CuPdO₂ (space group Pmna, #53) (temperature: 300, mass of: Cu, mass: 106.4) was studied in Boltzmann equation in the hybrid HSE06, with Cu's mass set to 106.4 (remark: without scattering by spins), where its lattice thermal conductivity along the b axis at 300 K from the Boltzmann transport equation in HSE06 with the atomic mass of one element changed equals 58.84 W m⁻¹ K⁻¹ and its κ_ph parallel to c at 300 K from the Peierls–Boltzmann equation at the HSE06 level, with one element assigned a different mass equals 60.42 W m⁻¹ K⁻¹.
Within Boltzmann equation in the hybrid HSE06, with Mn's mass set to 24.3, MgMnO₂ (space group R-3m, #166) (temperature: 300, grain: 20, mass of: Mn, mass: 24.3) (remark: without scattering by spins) is found to have a lattice thermal conductivity along the b axis at 300 K from the Boltzmann transport equation in HSE06 with the atomic mass of one element changed of 20.10 W m⁻¹ K⁻¹, a κ_ph parallel to c at 300 K from the Peierls–Boltzmann equation at the HSE06 level, with one element assigned a different mass of 20.76 W m⁻¹ K⁻¹ and an average lattice thermal conductivity at 300 K for a grain size of 20 nm (BTE, HSE06, atomic mass of one element changed) of 10.38 W m⁻¹ K⁻¹.